{"compound": "SiCl2 on unpassivated, bare W(110)", "system": "undissociated, 0.88 molecules/nm²", "method": "r²SCAN+rVV10", "remark": "at best metastable, as a reacted form is lower in r2SCAN+rVV10", "d_min(Si_ads-W_surf) [angstrom]": 2.40, "d_min(Cl_ads-W_surf) [angstrom]": 2.64, "largest Si-Cl bond length change upon adsorption [angstrom]": 0.132}